{"compound": "LaScPd6", "space_group": "P4/mmm", "system": "neutral Sc-on-La antisite, 32-atom cell, from the pure elements", "method": "PET-MAD-S 1.6 (machine-learned potential)", "formation energy E_f [eV]": -0.05}
{"compound": "Rb₂MnI₆", "space_group": "Fm3̄m, #225", "system": "neutral I monovacancy (V(I)), 36-atom supercell, elemental reference states", "method": "r2SCAN+rVV10", "remark": "doubtful: it includes the strain energy of another functional's geometry", "formation energy E_f [eV]": 0.52}
{"compound": "Cs₂SeS₂", "space_group": "Cmc2₁, #36", "system": "neutral Cs monovacancy (V(Cs)) (site 1 of 2), 40-atom supercell, elemental reference states", "method": "mBEEF", "remark": "doubtful: it includes the strain energy of another functional's geometry", "formation energy E_f [eV]": 2.76}
{"compound": "Zr4RuRh", "space_group": "P4/mmm", "system": "neutral Rh vacancy, 24-atom cell, from the pure elements", "method": "DFT-PBEsol", "formation energy E_f [eV]": 2.37}
{"compound": "In₅GaAs₃Sb₃", "space_group": "Cm, #8", "system": "neutral As monovacancy (V(As)) (site 1 of 3), 36-atom supercell, elemental reference states", "method": "PET-MAD-S 1.6 (machine-learned potential)", "formation energy E_f [eV]": 2.36}
{"compound": "Sr₃Ti₂AlO₉", "space_group": "P3̄m1, #164", "system": "neutral Ti monovacancy (V(Ti)), 45-atom supercell, elemental reference states", "method": "SevenNet-0 (machine-learned potential)", "formation energy E_f [eV]": 14.24}
{"compound": "ordered Hf₀.₇₅Zr₀.₂₅S₁.₅Se₀.₅", "space_group": "Pm, #6", "system": "neutral Hf monovacancy (V(Hf)) (site 3 of 3), 24-atom supercell, elemental reference states", "method": "rev-vdW-DF2", "remark": "doubtful: it includes the strain energy of another functional's geometry", "formation energy E_f [eV]": 6.88}
{"compound": "Y2Sc2GaN5", "space_group": "R-3m", "system": "neutral N vacancy (next to 6 Y), 30-atom cell, from the pure elements", "method": "DFT (LDA)", "remark": "doubtful: it includes the strain energy of another functional's geometry", "formation energy E_f [eV]": 4.32}
{"compound": "AgSbO₃", "space_group": "C2/m, #12", "system": "neutral Ag on the Sb site (Ag(Sb)), 30-atom supercell, elemental reference states", "method": "DFT-r2SCAN", "formation energy E_f [eV]": 6.51}
{"compound": "Sc₂HfRu₃", "space_group": "P3̄m1, #164", "system": "neutral Ru monovacancy (V(Ru)) (next to 3 Hf and 5 Sc), 36-atom supercell, elemental reference states", "method": "DFT-PBEsol", "formation energy E_f [eV]": 1.86}
{"compound": "ordered In₀.₈₇₅Al₀.₁₂₅P₀.₅As₀.₅", "space_group": "Pm, #6", "system": "neutral Al on the P site (Al(P)) (site 3 of 4), 32-atom supercell, elemental reference states", "method": "r2SCAN-L", "remark": "doubtful: it includes the strain energy of another functional's geometry", "formation energy E_f [eV]": 2.26}
{"compound": "Sn₂PtSe₆", "space_group": "P3̄1m, #162", "system": "neutral Pt on the Sn site (Pt(Sn)), 27-atom supercell, elemental reference states", "method": "rVV10", "formation energy E_f [eV]": 0.05}
{"compound": "Ni₅ZnAl₂", "space_group": "Cmmm, #65", "system": "neutral Zn monovacancy (V(Zn)), 32-atom supercell, elemental reference states", "method": "r2SCAN-L", "remark": "doubtful: it includes the strain energy of another functional's geometry", "formation energy E_f [eV]": 1.83}
{"compound": "RuCuAl₆", "space_group": "P2/m, #10", "system": "neutral Cu on the Ru site (Cu(Ru)), 32-atom supercell, elemental reference states", "method": "DFT-HSE06", "remark": "doubtful: it includes the strain energy of another functional's geometry", "formation energy E_f [eV]": 1.26}
{"compound": "TiCu₂Al", "space_group": "P4mm, #99", "system": "neutral Al monovacancy (V(Al)) (site 1 of 3), 48-atom supercell, elemental reference states", "method": "DFT-r2SCAN", "remark": "doubtful", "formation energy E_f [eV]": 2.22}
{"compound": "KAg3CdC6N6", "space_group": "P312", "system": "neutral C vacancy, 34-atom cell, from the pure elements", "method": "PET-OMat-S (machine-learned potential)", "formation energy E_f [eV]": 3.63}
{"compound": "Zr₂TaSnSe₈", "system": "neutral Sn on the Se site (Sn(Se)) (site 7 of 8) in a sheet, 36-atom supercell, elemental reference states", "method": "r2SCAN+SOC", "remark": "doubtful: it includes the strain energy of another functional's geometry", "formation energy E_f [eV]": 1.27}
{"compound": "Ir₄InSe₈", "space_group": "I4̄m2, #119", "system": "neutral In self-interstitial (Inᵢ), 26-atom supercell, elemental reference states", "method": "rev-vdW-DF2", "remark": "doubtful: it includes the strain energy of another functional's geometry", "formation energy E_f [eV]": -0.14}
{"compound": "LaTl2BiSe4", "space_group": "P2/m", "system": "neutral Se-on-Bi antisite, 32-atom cell, from the pure elements", "method": "DFT-PBEsol", "formation energy E_f [eV]": 2.24}
{"compound": "Cd₃Zn₄O₇", "space_group": "R3m, #160", "system": "neutral Cd monovacancy (V(Cd)) (site 2 of 3), 42-atom supercell, elemental reference states", "method": "SevenNet-0 (machine-learned potential)", "formation energy E_f [eV]": 4.50}
{"compound": "Zr₅C₃N₂", "space_group": "R3̄m, #166", "system": "neutral H at an interstitial site (Hᵢ), 40-atom supercell, elemental reference states", "method": "OFR2", "remark": "doubtful: it includes the strain energy of another functional's geometry", "formation energy E_f [eV]": 1.09}
{"compound": "C15 CaRh₂", "system": "neutral N at an interstitial site (Nᵢ), supercell size: 24 atoms, chemical potential limit: Ca-rich", "method": "PET-OMat-S (machine-learned potential)", "formation energy E_f [eV]": 0.22}
{"compound": "CdHg₂S₂Se", "space_group": "C2, #5", "system": "neutral Cd self-interstitial (Cdᵢ), 24-atom supercell, elemental reference states", "method": "r2SCAN+D3(BJ)", "formation energy E_f [eV]": 1.24}
{"compound": "Cd₆S₅Se", "space_group": "Pmmm, #47", "system": "neutral Cd monovacancy (V(Cd)) (site 3 of 4), 24-atom supercell, elemental reference states", "method": "DFT-PBEsol", "formation energy E_f [eV]": 2.41}
{"compound": "BaH₂O₇Br₂", "space_group": "C2/c, #15", "system": "neutral Ar at an interstitial site (Arᵢ), 24-atom supercell, elemental reference states", "method": "DFT-PBEsol", "formation energy E_f [eV]": 1.02}
{"compound": "Zr₂Al₂Si₂C₅", "space_group": "R3̄m, #166", "system": "neutral Al on the Zr site (Al(Zr)), 33-atom supercell, elemental reference states", "method": "DFT (LDA)", "remark": "doubtful: it includes the strain energy of another functional's geometry", "formation energy E_f [eV]": 2.79}
{"compound": "La2YLu3O9", "space_group": "P3m1", "system": "neutral Lu-on-La antisite (site 2 of 2), 60-atom cell, from the pure elements", "method": "r2SCAN+rVV10", "remark": "doubtful: a reported test of magnetic order or of stability may not show what is said of it", "formation energy E_f [eV]": -0.88}
{"compound": "hexagonal KLiSO₄", "system": "neutral Li monovacancy (V(Li)), 42-atom supercell, elemental reference states", "method": "SCAN+rVV10", "remark": "doubtful: it includes the strain energy of another functional's geometry", "formation energy E_f [eV]": 5.91}
{"compound": "Y₂Ni₄Ga₃Si", "space_group": "P4̄m2, #115", "system": "neutral Ga monovacancy (V(Ga)) (5-fold site), 30-atom supercell, elemental reference states", "method": "DFT-HSE06", "remark": "doubtful: it includes the strain energy of another functional's geometry", "formation energy E_f [eV]": 2.58}
{"compound": "TiRhCo₄", "space_group": "F4̄3m, #216", "system": "neutral Rh on the Ti site (Rh(Ti)), 24-atom supercell, elemental reference states", "method": "MACE-MPA-0 (machine-learned potential)", "formation energy E_f [eV]": 1.64}
{"compound": "Zr₆NbMoC₈", "space_group": "C2/m, #12", "system": "neutral Nb on the Zr site (Nb(Zr)) (site 3 of 3), 48-atom supercell, elemental reference states", "method": "DFT-PBEsol", "formation energy E_f [eV]": 0.65}
{"compound": "Y₂PdAg", "space_group": "P4/mmm, #123", "system": "neutral Y monovacancy (V(Y)), 32-atom supercell, elemental reference states", "method": "DFT-PBEsol", "formation energy E_f [eV]": 1.85}